{"compound": "CsCl-type RuSi", "space_group": "Pm-3m, No. 221", "system": "Hf on the Ru site (Hf_Ru), substitution level 1/16", "method": "LAK", "DOS near EF (about ±0.4 eV) [states/eV per atom]": 0.318}
{"compound": "tetragonal ZnTiSc2N", "space_group": "P4/mmm, No. 123", "system": "neutral N vacancy defect (Vac_N), supercell of 30 atoms", "method": "DFT (r2SCAN)", "DOS near EF (about ±0.4 eV) [states/eV per atom]": 0.612}
{"compound": "tetragonal Ni6VSi", "space_group": "P4/mmm, No. 123", "system": "neutral vanadium vacancy defect (Va_V), supercell of 32 atoms", "method": "DFT (PBEsol)", "DOS near EF (about ±0.4 eV) [states/eV per atom]": 0.798}
{"compound": "Si4C3Ge", "space_group": "Pm", "system": "neutral Si-on-Ge antisite, 32-atom cell", "method": "DFT (PBEsol)", "DOS near EF (about ±0.4 eV) [states/eV per atom]": 0.134}
{"compound": "SrMg6Au4", "space_group": "P-6m2", "system": "neutral Au vacancy (9-fold site), 33-atom cell", "method": "DFT (r2SCAN)", "DOS near EF (about ±0.4 eV) [states/eV per atom]": 0.407}
{"compound": "cubic La3Te4", "space_group": "I-43d, No. 220", "method": "r2SCAN+SOC", "DOS near EF (about ±0.4 eV) [states/eV per atom]": 0.785}
{"compound": "orthorhombic SnPd2P", "space_group": "Pnma, No. 62", "method": "HISS", "DOS near EF (about ±0.4 eV) [states/eV per atom]": 0.214}
{"compound": "hexagonal AuYSi", "space_group": "P63/mmc, No. 194", "method": "hybrid DFT (HSE06)", "DOS near EF (about ±0.4 eV) [states/eV per atom]": 0.330}
{"compound": "2H-NbSe2", "space_group": "P63/mmc, No. 194", "method": "DFT (LDA)", "DOS near EF (about ±0.4 eV) [states/eV per atom]": 0.755}
{"compound": "rhombohedral Sn3Au2LiSr3", "space_group": "R32, No. 155", "method": "DFT (r2SCAN)", "DOS near EF (about ±0.4 eV) [states/eV per atom]": 0.313}
{"compound": "trigonal Hf4Sb2AsP", "space_group": "P-3m1, No. 164", "method": "hybrid DFT (HSE06)", "remark": "doubtful", "DOS near EF (about ±0.4 eV) [states/eV per atom]": 0.199}
{"compound": "inverse Heusler GaCoMn2", "system": "Fe on the Mn site (Fe_Mn) (next to 4 Co and 4 Mn), substitution level 1/16", "method": "DFT (PBEsol)", "remark": "doubtful", "DOS near EF (about ±0.4 eV) [states/eV per atom]": 0.621, "spin polarisation near the Fermi level [%]": 39.96, "total magnetic moment per cell [μB]": 17.05, "largest atomic spin magnetic moment [μB]": 2.569}
{"compound": "orthorhombic IrWNb6", "space_group": "Amm2, No. 38", "method": "DFT (PBEsol)", "DOS near EF (about ±0.4 eV) [states/eV per atom]": 0.686}
{"compound": "orthorhombic ZnAg5CuO8", "space_group": "Immm, No. 71", "method": "DFT (r2SCAN)", "DOS near EF (about ±0.4 eV) [states/eV per atom]": 0.458, "Cu6ZnO8–Ag6ZnO8 mixing energy (Fm-3m endmembers as reference) [meV per atom]": -2.152}
{"compound": "rock-salt InP", "space_group": "Fm-3m", "system": "Fe substituting for In, 6.25% Fe", "method": "hybrid DFT (HSE06)", "DOS near EF (about ±0.4 eV) [states/eV per atom]": 0.372}
{"compound": "Fe3PdNi4", "space_group": "Pmma", "system": "Co substituting for Fe (site 3 of 3), 1 in 12", "method": "DFT (PBEsol)", "DOS near EF (about ±0.4 eV) [states/eV per atom]": 0.876, "spin polarisation near the Fermi level [%]": -51.58, "total magnetic moment per cell [μB]": 42.95, "largest atomic spin magnetic moment [μB]": 2.842}